Computed values

| Crystal | Space group | Functional | Mean atomic volume [Å^3/atom] |
|---|---|---|---|
| CuI₅NaRb₃ | Imm2 | HSE | 40 |
| Cu₃O₂Tl | P2 | GGA-PBEsol | 16 |